Calculated properties

1. V3AsTe3 (P63/m), (11-20) surface, ending in half a plane of As over V: r²SCAN specific surface energy 0.71 J m⁻²
2. monoclinic monostrontium ruthenate (#11), (11-1) surface, terminated by O over O and Ru: r²SCAN specific surface energy 1.17 J m⁻²
3. BaMg2Bi2 (I4/mmm), (101) surface, ending in Bi over Mg: r2SCAN+rVV10 specific surface energy 0.65 J m⁻²
4. tetragonal Cu4TiSe4 (#121), (101) surface, terminated by a half layer of Cu over Se, Cu, Se and CuTi: r²SCAN specific surface energy 0.55 J m⁻²
5. Ca2ZnSi3 (Fmmm), (010) surface, ending in half a plane of Ca over ZnSi3: r²SCAN specific surface energy 1.17 J m⁻²
6. tetragonal SrFe2P2 (#139), (101) surface, terminated by a half layer of Sr over Fe: r²SCAN specific surface energy 1.23 J m⁻²
7. tetragonal Cs3CdCl5 (#140), (100) surface, terminated by Cs (out of CsCl2) over 2 Cl (out of CsCl2) and CsCdCl: r2SCAN+rVV10 specific surface energy 0.30 J m⁻²
8. chalcopyrite zinc germanium diphosphide (#122), (110) surface, terminated by ZnGeP2 over ZnGeP2: r²SCAN specific surface energy 0.89 J m⁻²
9. trigonal Ho2CF2 (#164), (0001) surface, terminated by F over Ho: r²SCAN specific surface energy 0.38 J m⁻²
10. tetragonal La9AlSn2 (#123), (101) surface, terminated by a half layer of La over LaSn, 2 La and LaAl: r²SCAN specific surface energy 0.89 J m⁻²
11. α-dibismuth trimolybdenum dodecaoxide, (001) surface, terminated by O over Bi (out of BiO), O (out of BiO), O, MoO2 and O: r²SCAN specific surface energy 0.41 J m⁻²
12. triclinic NiVO3 (#2), (10-1) surface, terminated by O over 2 O: r2SCAN+U specific surface energy 0.99 J m⁻²
13. cubic Li2AgPb (#216), (100) surface, terminated by a half layer of LiAg over LiPb: r²SCAN specific surface energy 0.78 J m⁻²
14. orthorhombic Hf3O3N2 (#63), (110) surface, terminated by 2 N over O: r²SCAN specific surface energy 1.22 J m⁻²
15. hexagonal rubidium nickel tribromide (#194), (11-20) surface, terminated by Br over RbNiBr: r2SCAN+U+rVV10 specific surface energy 0.26 J m⁻²
16. NaVSi2O6 pyroxene, (110) surface, terminated by O over VO: r2SCAN+U specific surface energy 1.01 J m⁻²